Computed values

r2SCAN+rVV10 predicts that the reaction O-SiH3* + Me2NNH2 → O-SiH2(NHNMe2)* + H2 (co-reactant's ligand exchange; following O-H* + SiH3(NiPr2) → O-SiH3* + HNiPr2; the grafted Si is bonded to one O of the surface) on (101)-oriented alpha-cristobalite SiO2 with a silanol number of 4.9 OH/nm2 (all single silanols) (A_cell = 1.63 nm²) has a TS bond length of the new Si-N bond of 1.87 Å, a TS bond length of the new H-O bond of 1.74 Å, a H···H distance at the TS (bond formation) of 0.95 Å, a TS bond length of the scissile N-H bond of 1.05 Å, a TS bond length of the scissile O-H bond of 1.28 Å and a TS bond length of the scissile Si-H bond of 1.88 Å.